Calculated properties

We ran DD-r²SCAN on a nearest-neighbor P<sub>Si</sub>–O<sub>i</sub> pair in β-trisilicon tetranitride (ground-state configuration in each charge state) (remark: the supercell may bias an open shell's anisotropy; not checked against measurements) and found that its minimum principal component of the elastic dipole tensor for q = 0 (positive = expansive) is -9.9 eV, its middle principal value of the elastic dipole tensor P<sub>ij</sub> at q = 0 (positive = expands the crystal) is 7.5 eV and its largest eigenvalue of the defect force-dipole tensor at charge 0 (positive when the defect expands the lattice) is 11.7 eV.